compound & system & functional & remark & ¹⁷O quadrupole coupling constant (C_Q) [MHz] \\
\hline
amorphous InGaZnO4 (cooled at 270 K/ps) & O atom (bonded to 2 Ga and 1 Zn; 3.22 Å from the defect) at an O vacancy (charge 0; the missing O was bonded to 1 In and 2 Zn; nearest metals Zn at 1.7 Å, Zn at 1.7 Å, In at 2.5 Å, Ga at 3.6 Å and Zn at 3.6 Å) & HSE06 on r2SCAN geometries & such values missed their lab check; a learned potential made the glass & 5.21 \\